thermal ALD of Cu on Cu(111) from [Cu(Me-amd)]2, then (CH3)3CNH2, doses: 10 Pa for 2 s then 100 Pa for 10 s, with 5 s purges, Me-amd: N,N'-dimethylacetamidinate by a mean-field microkinetic model on RPBE//rev-vdW-DF2 (worse than guessing on published processes) (remark: this model missed its lab check; the precursor already loosens a ligand as it lands; the model has no sink for the precursor's carbon, so any that stays limits growth; no growth of Cu; that may be false, as this functional puts deposition too far uphill) => net Cu growth per cycle (100 °C) 0.00 atoms/nm², net Cu growth per cycle (200 °C) 0.00 atoms/nm², net Cu growth per cycle (300 °C) 0.00 atoms/nm², net Cu growth per cycle (400 °C) 0.12 atoms/nm²